Simulation summary

Formula	Space group	System	Theory	Result	expt.
galena (PbS)	Fm-3m	+0.8% uniaxial strain along [001]	r²SCAN	crystallographic density Dx 7.432 g cm⁻³; avg. NN distance rNN 2.981 angstrom; d_min(Pb–first shell) 2.981 angstrom; maximum first-shell bond length around lead 3.008 angstrom; average strain perpendicular to the loading direction -0.088 %	unstrained PbS (cubic, Fm-3m): density 7500 kg/m³ (299 K)
HfTa2W2C5	Imm2	uniaxial ε_[010] = +2.4%, ε⊥ = 0	SevenNet-l3i5 (machine-learned potential)	strain-induced change in total energy 10.52 meV per atom; σ (uniaxial, tension positive) 11.96 GPa	-
AgCu4As3S4	Pm	-0.75% biaxial strain in the (001) plane	GGA-PBE	calculated band gap Eg 0.00 eV	-
Sr2TiNbO6	P4/mmm	under +2.25% shear between [110] and [001]	SCAN	mean density of states in a window of roughly ±0.2 eV centred on EF 0.214 states/eV per atom	-